Computed values

## L21 MgNi2Sb
HSE06 results
density of states within about 0.4 eV of the Fermi energy: 0.309 states/eV per atom

## antiperovskite Co3SnC in Pm-3m, Si substituting for C, 1 in 7
PBEsol results
density of states within about 0.4 eV of the Fermi energy: 0.893 states/eV per atom
net spin magnetisation per cell: 0.001 Bohr magnetons
max. atomic spin moment m_s: 0.000 Bohr magnetons